Computed values

NiPtCu2 in C2/m by DFT-r2SCAN -> V_zz(Ni) -4.78 ×10²¹ V/m², electric field gradient asymmetry η at the nickel nucleus 0.12, Ni quadrupolar coupling magnitude 18.7 MHz, highest nuclear quadrupole resonance frequency of nickel 9.39 MHz, V_zz(Cu) -1.56 ×10²¹ V/m², electric field gradient asymmetry η at the copper nucleus 0.31
HfNi6Ge4 in P-6m2 by DFT-r2SCAN -> V_zz(Hf) -13.4 ×10²¹ V/m², electric field gradient asymmetry η at the hafnium nucleus 0.00, Hf quadrupolar coupling magnitude 1094 MHz, highest nuclear quadrupole resonance frequency of hafnium 234 MHz
Na2CoAuH6 in P-3m1 by DFT-r2SCAN -> V_zz(Na) 1.11 ×10²¹ V/m², electric field gradient asymmetry η at the sodium nucleus 0.00, Na quadrupolar coupling magnitude 2.79 MHz, highest nuclear quadrupole resonance frequency of sodium 1.39 MHz, V_zz(Co) 3.82 ×10²¹ V/m², electric field gradient asymmetry η at the cobalt nucleus 0.00
LiAlS3O6Cl4 in Pnma by r2SCAN+rVV10 -> V_zz(Li) -0.039 ×10²¹ V/m², electric field gradient asymmetry η at the lithium nucleus 0.50, Li quadrupolar coupling magnitude 0.037 MHz, highest nuclear quadrupole resonance frequency of lithium 0.020 MHz, V_zz(Al) 0.44 ×10²¹ V/m², electric field gradient asymmetry η at the aluminum nucleus 0.40
SrLaCu in Pmma by DFT-r2SCAN -> V_zz(Sr) 3.39 ×10²¹ V/m², electric field gradient asymmetry η at the strontium nucleus 0.39, Sr quadrupolar coupling magnitude 25.0 MHz, highest nuclear quadrupole resonance frequency of strontium 4.11 MHz, V_zz(La) -8.44 ×10²¹ V/m², electric field gradient asymmetry η at the lanthanum nucleus 0.68
Mg14NiCrO16 in P4/mmm by r2SCAN+U -> V_zz(Ni) -12.7 ×10²¹ V/m², electric field gradient asymmetry η at the nickel nucleus 0.00, Ni quadrupolar coupling magnitude 49.7 MHz, highest nuclear quadrupole resonance frequency of nickel 24.8 MHz, V_zz(Cr) -8.24 ×10²¹ V/m², electric field gradient asymmetry η at the chromium nucleus 0.00
Na2TlIn6 in R-3m by DFT-r2SCAN -> V_zz(In) 10.4 ×10²¹ V/m², electric field gradient asymmetry η at the indium nucleus 0.17, In quadrupolar coupling magnitude 193 MHz, highest nuclear quadrupole resonance frequency of indium 32.2 MHz
Li2MgHfS4 in I-4m2 by DFT-r2SCAN -> V_zz(Mg) 0.19 ×10²¹ V/m², electric field gradient asymmetry η at the magnesium nucleus 0.00, Mg quadrupolar coupling magnitude 0.912 MHz, highest nuclear quadrupole resonance frequency of magnesium 0.274 MHz, V_zz(Hf) -25.6 ×10²¹ V/m², electric field gradient asymmetry η at the hafnium nucleus 0.00
SrIr4In2Ge4 in I-42m by DFT-r2SCAN -> V_zz(Sr) 1.94 ×10²¹ V/m², electric field gradient asymmetry η at the strontium nucleus 0.00, Sr quadrupolar coupling magnitude 14.3 MHz, highest nuclear quadrupole resonance frequency of strontium 2.38 MHz, V_zz(In) -22.8 ×10²¹ V/m², electric field gradient asymmetry η at the indium nucleus 0.53
EuOsIrSi2 in I-4m2 by DFT-r2SCAN -> V_zz(Eu) -15.4 ×10²¹ V/m², electric field gradient asymmetry η at the europium nucleus 0.00, Eu quadrupolar coupling magnitude 336 MHz, highest nuclear quadrupole resonance frequency of europium 101 MHz, V_zz(Si) 2.17 ×10²¹ V/m², electric field gradient asymmetry η at the silicon nucleus 0.80
GaAl3As4 in P-43m by DFT-r2SCAN -> V_zz(Ga) 0.00 ×10²¹ V/m², V_zz(Al) -0.035 ×10²¹ V/m², electric field gradient asymmetry η at the aluminum nucleus 0.00, Al quadrupolar coupling magnitude 0.124 MHz, highest nuclear quadrupole resonance frequency of aluminum 0.037 MHz, V_zz(As) 5.04 ×10²¹ V/m²
C12H9N3O2S in P-1 by r2SCAN+rVV10 -> V_zz(S) 20.7 ×10²¹ V/m², electric field gradient asymmetry η at the sulfur nucleus 0.67, S quadrupolar coupling magnitude 34.8 MHz, highest nuclear quadrupole resonance frequency of sulfur 18.7 MHz
Ca2ZnGa3 in Fmmm by DFT-r2SCAN -> V_zz(Zn) 9.08 ×10²¹ V/m², electric field gradient asymmetry η at the zinc nucleus 0.04, Zn quadrupolar coupling magnitude 26.8 MHz, highest nuclear quadrupole resonance frequency of zinc 8.03 MHz
perovskite InCrO3 by r2SCAN+U -> V_zz(In) -9.46 ×10²¹ V/m², electric field gradient asymmetry η at the indium nucleus 0.48, In quadrupolar coupling magnitude 177 MHz, highest nuclear quadrupole resonance frequency of indium 28.9 MHz, V_zz(Cr) 2.33 ×10²¹ V/m², electric field gradient asymmetry η at the chromium nucleus 0.24
Mg2TiFeRh4 in P4/mmm by DFT-r2SCAN -> V_zz(Ti) -0.04 ×10²¹ V/m², electric field gradient asymmetry η at the titanium nucleus 0.00, Ti quadrupolar coupling magnitude 0.260 MHz, highest nuclear quadrupole resonance frequency of titanium 0.056 MHz, V_zz(Fe) 0.28 ×10²¹ V/m², electric field gradient asymmetry η at the iron nucleus 0.00
Mn3Co in Immm by DFT-r2SCAN -> V_zz(Co) 1.53 ×10²¹ V/m², electric field gradient asymmetry η at the cobalt nucleus 0.92, Co quadrupolar coupling magnitude 15.5 MHz, highest nuclear quadrupole resonance frequency of cobalt 3.02 MHz